nickel monosilicide (NiSi), slab cut parallel to the (001) plane, about 8 Å thick, with Pd for the outermost Ni by PBEsol → WF 4.62 eV
MoTe2 (space group P-6m2), sheet, 1 layer by r²SCAN+rVV10 → ionization energy 5.07 eV; vs experimental value: MoTe2 (P63/mmc): ionisation energy 4.9 eV ((0001) face, photoemission)